Computed values

Formula & Symmetry & Case & Theory & Calculated E_gap [eV] \\
\hline
tetragonal Ge₂O₇Sr₃ & I4/mmm, No. 139 & +1.5% uniaxial strain parallel to [110] & r²SCAN & 2.1 \\
tetragonal LaO₂TeY & I4mm, No. 107 & - & HSE & 2.2 \\